NbMo3N4 (P-6m2) by DFT (PBE) → density of states within about 0.2 eV of the Fermi level 0.345 states/eV per atom
ZrN (P6_3/mmc) by DFT-LDA → density of states within about 0.2 eV of the Fermi level 0.256 states/eV per atom